| Crystal | Symmetry | Method | Remark | Highest-frequency Γ mode without LO–TO splitting [1/cm] |
|---|---|---|---|---|
| Sn2Se3 | R-3m | r2SCAN+rVV10 | without LO-TO splitting | 245 |
| intermetallic NiCo2Ga3 | P4/mmm | SevenNet-0 (machine-learned potential) | doubtful: it relaxed to a cell whose proportions differ from the given one's by over 8%; without LO-TO splitting | 229 |
| intermetallic CrCuAl | I4mm | GGA-PBEsol | not the ground state; doubtful; without LO-TO splitting | 343 |
| Pb2CPNIBr | Pm | MACE-MPA-0 (machine-learned potential) | without LO-TO splitting | 2012 |